Calculated properties

Calculations on Ti₃Sr₂BaO₉ in P4/mmm ((100) biaxial strain, ε∥ = +3%, ε⊥ = 0) with PBEsol yield a strain energy of 26.13 meV per atom and a direction-averaged in-plane stress σip (positive for tension) of 11.05 GPa.